Simulation summary

formula & space group & method & result & expt. \\
\hline
AlN & - & r2SCAN+rVV10 & ΔH$_{f}$ -1.7 eV/atom & formation enthalpy -76.1 kcal/mol (298 K, dissociation pressure) \\
Li$_{2}$CuSn$_{2}$ & I4$_{1}$/amd & r2SCAN+rVV10 & hyperbolic bandwidth 0.00 eV; CIELAB chroma 13; CIE 1976 lightness (L*) 65; a* (redness/greenness) 0.00; b* value -13; minimum plasma energy over polarizations 4.78 eV & - \\
Dy6Ni2Si & Immm & r2SCAN meta-GGA & hyperbolic bandwidth 0.00 eV; CIELAB chroma 1; CIE 1976 lightness (L*) 77; a* (redness/greenness) 0.00; b* value 1; minimum plasma energy over polarizations 1.91 eV & - \\
Cs$_{2}$GeI$_{2}$Cl$_{4}$ & I4/mmm & HSE06 hybrid DFT & theoretical minimum direct energy gap 1.79 eV & - \\